First-principles data

Task: estimate the SCAN result for CaPd₅Si (P4/mmm, tetragonal).
Answer: density of states within about 0.2 eV of the Fermi level 0.284 states/eV per atom

Q: What does r2SCAN-L give for Y₂Ru₂Zn (Immm, orthorhombic) (+2.4% [010]/[100] shear strain)?
A: The density of states within about 0.2 eV of the Fermi level is 0.856 states/eV per atom.

Task: estimate the vdW-DF-C09 result for MgYZn₂Pb (I4̄m2, tetragonal).
Answer: density of states within about 0.2 eV of the Fermi level 0.257 states/eV per atom

Task: estimate the HSE06 result for TaAl (P2₁3, cubic) (in the unit cell of TaSi).
Answer: density of states within about 0.2 eV of the Fermi level 0.517 states/eV per atom

Q: What does PBEsol give for Ru₂GeZn (P4/mmm, tetragonal)?
A: The density of states within about 0.2 eV of the Fermi level is 1.018 states/eV per atom, the mean Fermi velocity is 3.653 10⁵ m/s, the shear modulus (Hill average) is 96.00 GPa, the Young's modulus (Hill average) is 251.3 GPa, the elastic constant C11 is 333.4 GPa and the elastic constant C12 is 177.1 GPa.

Task: estimate the HISS result for W3Ge5As (C2).
Answer: density of states within about 0.2 eV of the Fermi level 0.248 states/eV per atom

Task: estimate the optB88-vdW result for TiRh3 (Pm-3m) (+3% uniaxial strain along [001], other dimensions held).
Answer: density of states within about 0.2 eV of the Fermi level 1.003 states/eV per atom, mean Fermi velocity 3.823 10⁵ m/s, energy relative to the unstrained cell 13.04 meV/atom and uniaxial stress, positive in tension 9.780 GPa

Task: estimate the PBEsol result for ZrVC (Cmmm, orthorhombic) (in the unit cell of TiVC).
Answer: density of states within about 0.2 eV of the Fermi level 0.535 states/eV per atom, Drude plasma energy (mean over directions) 4.179 eV and resistivity times mean free path, ρλ (mean over directions) 11.50 10⁻¹⁶ Ω m²